Simulation summary

crystal, symmetry, method, remark, ΔH_mix relative to CsHg₂TlTe₄ (I222) and CsHg₂TlSe₄ (I222) [meV/atom]
TlHg₂CsTe₂Se₂, C2, CAM-B3LYP, doubtful: it includes the strain energy of another functional's geometry, 5.707